formula, space group, case, functional, remark, result
the aqueous cleavage of the Si-N bond of Si(OH)3-NH2 (a cluster model of silicon nitride) by water (helped by acetic acid), -, "3 further explicit waters, etchant at 1 mol/L, associative path", PBE0-D3(BJ)/SMD//B3LYP-D4, this method missed its lab check; the change with temperature is unreliable; ωB97M-V's Si-N barriers are far below those from measured etch rates, per-bond log10 TST rate (rate in s⁻¹) for 1 M etchant at T = 80 °C 8.9
AgCl(100), -, "top Ag atom (originally bonded to 4 Cl) carrying 1 NMe2 (the surface has 1 Cl fewer), 1.81 nm² supercell", r2SCAN+rVV10, "includes a rearrangement of the surface; the whole slab distorted, so it may not be the real surface", Bader net atomic charge (NAC) of Ag 0.48 e; total ligand charge from Bader analysis -0.35 e; outward relaxation of the Ag atom -0.27 Å; length of the shortest bond between Ag and a surface atom 2.42 Å; residual coordination number of the Ag atom to the surface 1
"trisilylamine adsorbed on Si(100)-(2×1), with one Cl on each dimer atom", -, "coverage 0.85 per nm², intact", r2SCAN+rVV10, -, energy cost of deforming the surface to its adsorbed geometry 0.00 eV; molecular deformation energy on adsorption 0.01 eV; E_int between the deformed adsorbate and surface -0.34 eV; change in nonlocal dispersion energy on adsorption -0.25 eV
Y-doped zinc-blende GaN (16.7% of cations replaced), -, "zero external stress, random alloy modelled by one Ga40Y8N48 SQS", HSE06 on r2SCAN+rVV10 geometries, not checked against measurements, ΔE relative to wurtzite 53.1 meV per formula unit
H* on Ru(0001) with 12.6 pre-adsorbed O* per nm², -, supercell area of 1.59 nm², rev-vdW-DF2, this method missed its lab check on clean surfaces, formation energy relative to H2(g) -0.11 eV
hydroxylated α-cristobalite SiO2(101) with 4.9 single silanols per nm², -, "reaction O-Hf(NEtMe)3* + iPrOH → O-Hf(NEtMe)2(OiPr)* + HNEtMe (co-reactant's ligand exchange; following O-H* + Hf(NEtMe)4 → O-Hf(NEtMe)3* + HNEtMe; the grafted Hf is bonded to one O and one OH of the surface), 1.63 nm² supercell", HSE06-D3(BJ)//r2SCAN+rVV10, not checked against measurements, "pre-reaction adsorption energy, negative when bound -1.00 eV; reaction energy from separated reactants to separated products -0.50 eV; ΔE_rxn from the separated reactants to the separated products, at the most favourable site found -0.84 eV; E_rxn with the gaseous product still adsorbed, relative to the separated reactants -1.03 eV; product desorption energy 0.53 eV"
interstitial H in amorphous In-Ga-Zn oxide (In:Ga:Zn = 1:1:4), -, mean over sites, HSE06, a learned potential made the glass; not checked against measurements; the RPA puts such levels lower in energy, (+1/-1) transition level below the conduction band minimum (only hydride configurations counted for charge -1) -0.81 eV
"hydroxylated β-Ga2O3(010), with 5.8 terminal OH and 5.8 bridging OH per nm², after adsorbing 4.4 HCl per nm²", -, "removal of one surface atom as GaCl3(g), 1.37 nm² cell", rev-vdW-DF2//r2SCAN+rVV10, not checked against measurements; an upper bound, "removal energy at the easiest site found, with any ligands taken from the surface 2.81 eV"
TiAlN2, I4_1/amd, "interstitial Pt atom (Pt_i), chemically ordered alloy", r2SCAN, -, Bader charge on Pt -0.71 e; local magnetic moment on Pt 0.0 μB; relaxation volume ΔV_rel 29.0 Å³; shortest Pt-N interatomic distance 1.95 Å; shortest Pt-Al interatomic distance 2.19 Å; shortest Pt-Ti interatomic distance 2.42 Å
one Pt atom filling a single Si vacancy 4.9 Å beneath the Ni/Si-terminated (111) facet of NiSi, -, unit cell with b < a < c, rev-vdW-DF2, -, height of the platinum atom over the uppermost atoms of the pristine surface -4.71 Å; off-site displacement of Pt 0.26 Å; r(Pt–nearest Si) 2.45 Å; r(Pt–nearest Ni) 2.54 Å; Pt Bader charge -0.72 e; Δr_max (host atoms) 0.48 Å
elementary step HI* + Cl* ⟶ HCl* + I* on Cl-precovered Mo(110) at 8.9 Cl per nm², -, supercell area of 1.12 nm², RPBE//rev-vdW-DF2, "the layer rearranges into a higher form than its reference, and a lower one may exist", E_TS − E(separately adsorbed products) 0.98 eV
amorphous In-Ga-Zn oxide (In:Ga:Zn = 2:1:1), -, "O atom (bonded to 1 In and 2 Ga at 1.87 to 2.12 Å), defect-free, quenched sample 2", LAK on r2SCAN geometries, such values missed their lab check; a learned potential made the glass, NQCC C_Q for ¹⁷O 4.81 MHz
clean (110) facet of W, -, "reaction Zr(NMe2)4 → C8H23N4Zr* + H* (by C-H scission; Zr(NMe2)4 = tetrakis(dimethylamido)zirconium) at a full inhibitor layer of acetic acid (bound by AcOH → C2H3O2* + ½ H2; 7.4 per nm²), surface cell area 1.48 nm²", rev-vdW-DF2//r2SCAN+rVV10, "not checked against measurements; the inhibitors move aside, over an unknown barrier", "transition-state energy relative to the separated reactants 2.39 eV; reaction barrier from the adsorbed state 2.90 eV; change in transition-state energy due to the inhibitor (inhibited − uninhibited, most favorable site on each) 5.60 eV; energy of the adsorbed products relative to the separated reactants 1.22 eV"
adsorbed Mo monomer on a pseudomorphic Ir double layer on Rh(111), -, -, transition-state theory on r2SCAN+rVV10 with PBEsol's prefactor, not checked against measurements; the program warned about an electronic state; the slab's magnetism may be an artefact; the added element's arrangement is assumed, hopping rate per path in the easiest direction at 25 °C 1600 s⁻¹; hopping rate per path in the easiest direction at 100 °C 120000 s⁻¹; hopping rate per path in the easiest direction at 250 °C 1.7e+07 s⁻¹; hopping rate per path in the easiest direction at 400 °C 2.6e+08 s⁻¹
the gas-phase ion-pair formation e⁻ + AlMe2(CH2Ph) → AlMe(CH2Ph)⁺ (rearranged) + CH3⁻ + e⁻, -, -, B2GP-PLYP-D3(BJ)//ωB97X-D3(BJ), not checked against measurements, thermodynamic threshold (T = 0 K) 9.26 eV
"water molecule taken up intact or as two OH groups by an amorphous oxide of indium, gallium and zinc in the atomic ratio 1:3:6", -, "at a site beside a void where it rests at charge 0 as two hydroxyls, with O bonded to Zn at 1.95 Å, Zn at 1.99 Å, Ga at 2.29 Å, and O bonded to Zn at 1.95 Å, Zn at 2.02 Å, Fermi level at the conduction band minimum, against water vapour", HSE06, "a learned potential made the glass; not checked against measurements, and a related check on crystals missed; without dispersion; one site in one model", charged-state formation energy (q = 0) -0.53 eV
amorphous HfO2 with a surface OH density of 6.7 nm⁻², -, "B atom (bonded to 3 F, and to O of the surface) of intact adsorbed BF3, adsorbate coverage of 0.84 per nm²", HSE06 ΔSCF on r2SCAN+rVV10 geometries, "its lab check passed, but had no case like this; one small patch, and a learned potential made the glass; a bond of the surface opens", "B 1s core ionization energy (relative to the vacuum level of the surface with no adsorbate, calibrated using one experimental peak) 198.55 eV"
V_O in low-density a-InGaZnO4 (4.75 g/cm³), -, "168-atom cell, configuration 3", HSE06 (relaxed in HSE06), a learned potential made the glass; not checked against measurements, "long-range migration barrier from the lowest-energy site, charge state +2 1.64 eV"
(100)-(2×1) Si0.5Ge0.5 with one H on each dimer atom, -, "etch step (*Ge)2(*GeH)SiH + H(g) → (*Ge)2SiH2 + *GeH• (H• breaking the Si-Ge dimer bond, from the Si side), Si site, starting bonds (Å): H 1.49, Ge 2.38, Ge 2.39, Ge 2.44, cell 1.22 nm²", r2SCAN+rVV10, one random arrangement of the alloy, "zero-point energy correction to the reaction energy, from separated reactants to product 0.18 eV"
free-standing slab model of the anatase (I41/amd) TiO2 (101) surface containing 4 cation layers, -, "(2×1) surface cell, 2 × (O → NH) substitution per face per 39 Å²", HSE06 on r2SCAN+rVV10 geometries, this method missed its lab check; sensitive to the arrangement of H; the k-mesh can miss a band edge, ionisation potential from the bulk valence band maximum averaged over the two faces 7.13 eV
hafnon (HfSiO4), -, "P incorporated on the Si sublattice (P_Si), charge 0, spin 1/2, about C2 symmetry, nucleus: Hf with 8 O at 2.11 to 2.30 Å, 3.01 Å from the atom with the most spin, mean of 2 alike", HSE06, this charge is never the stable one, Voronoi spin population of the atom 0.006 electrons; integrated d spin density inside the atomic PAW sphere 0.006 electrons
the gas-phase dissociative electron attachment e⁻ + MoCpCl → MoCl + Cp⁻, -, -, B2GP-PLYP-D3(BJ)//ωB97X-D3(BJ), not checked against measurements, thermodynamic threshold (T = 0 K) 2.29 eV
gas-phase dissociative ionization e⁻ + BCl(OEt) → BCl + OEt⁺ (rearranged) + 2 e⁻, -, -, PBE0-D3(BJ)//ωB97X-D3(BJ), not checked against measurements, thermodynamic threshold (T = 0 K) 10.67 eV
wurtzite ZnO alloyed with Be at 25% of the cation sites, -, "(0001) film, +1% biaxial strain, one Zn36Be12O48 SQS", LDA, not checked against measurements, √(C_33^D/ρ) 6.99 km/s
"atomic N overlayer on Si-terminated PtSi(011), with axes b < a < c", -, supercell area of 1.58 nm², RPBE//rev-vdW-DF2, "not checked against measurements; the surface itself rearranges; at best metastable in rev-vdW-DF2; lies above a mixture of thinner and denser layers in rev-vdW-DF2; may be far too high, as forms that rebuild the surface were set aside", "mean formation energy per adsorbate at 2.5 per nm², against N2(g) 0.84 eV; mean formation energy per adsorbate at 5.1 per nm², against N2(g) 0.96 eV; mean formation energy per adsorbate at 6.3 per nm², against N2(g) 0.97 eV; mean formation energy per adsorbate at 7.6 per nm², against N2(g) 1.01 eV"
"aluminum-doped tetragonal HfO2 (P42/nmc) with a dopant cation fraction of 6.25%, compensating oxygen vacancies at a site fraction of 1.56% and the dopants filling neighboring cation planes one by one along the polar phase's c direction", -, "Hf30Al2O63 supercell, cell shape and volume relaxed to zero stress", PBEsol, "the same calculation in r2SCAN+rVV10 missed its lab check; the tetragonal cell is distorted, and is tetragonal only on average", "⟨ε^S⟩, static relative permittivity 28.2; smallest principal static relative permittivity, strain-clamped 20.3; intermediate principal component of the static permittivity tensor (clamped) 31.7; highest principal component of the static clamped-strain permittivity 32.6"
"H-covered Ge(001) with 2×1 reconstruction, in which the first atom is dimerized with one B atom", -, "reaction H* + H* → H2(g) (recombinative desorption) at neighbouring atoms of two dimers in one row (Ge-H and Ge-H), B site unoccupied by H, 2.56 nm² periodic cell", transition-state theory on RPBE//r2SCAN+rVV10, r2SCAN+rVV10 missed its lab check on barriers, log10 of k in 1/s for the activated step at a temperature of 300 °C 2.0; log10 of k in 1/s for the activated step at a temperature of 400 °C 3.7; log10 of k in 1/s for the activated step at a temperature of 500 °C 4.9
bare MgO(100), -, "O atom (bonded to C, and to Mg of the surface; one of 2 alike) of intact adsorbed CO2, coverage 0.71 per nm²", PBEsol ΔSCF on r2SCAN+rVV10 geometries, -, "O 1s core ionization energy (relative to the vacuum level of the surface with no adsorbate, calibrated using one experimental peak) 536.17 eV; O 1s binding energy shift relative to the substrate peak 2.13 eV"
gas-phase reaction AlH2(NiPr2) → AlH2 + NiPr2, -, -, ωB97M(2)//PBE0-D3(BJ), not checked against measurements, ΔH_diss(298 K) of the bond 396.1 kJ/mol
gaseous NbF5(OH2)⁻, -, "doublet, anion of: aquapentafluoroniobium", ωB97X-D3(BJ), -, highest F Hirshfeld spin population 0.06; Hirshfeld spin population on the aqua ligand 0.02
Si2N2O, Cmc2_1, "nitrogen–silicon divacancy (Va_N–Va_Si), charge +1, spin 1, about C1 symmetry, nucleus: O with 2 Si at 1.61 to 1.65 Å, 6.53 Å from the atom with the most spin", HSE06, -, ¹⁷O hyperfine coupling (A_xx + A_yy + A_zz)/3 -7.67 MHz; ¹⁷O dipolar hyperfine coupling T (A∥ = a_iso + 2T) -1.55 MHz; ¹⁷O quadrupole coupling constant -5.76 MHz; asymmetry parameter η 0.06; Voronoi spin population of the atom 0.017 electrons; s-projected spin magnetization within the atom's PAW sphere 0.002 electrons
gas-phase reaction Hf(tBu)4 → Hf(tBu)3 + tBu, -, -, ωB97M-V//PBE0-D3(BJ), not checked against measurements; the functionals disagree widely, "ΔH_diss(298 K) of the bond 303.8 kJ/mol; reaction Gibbs energy, Δ_rG, at T = 298 K and p = 1 bar 231 kJ/mol; reaction Gibbs energy, Δ_rG, at T = 500 K and p = 1 bar 183 kJ/mol; reaction Gibbs energy, Δ_rG, at T = 700 K and p = 1 bar 138 kJ/mol"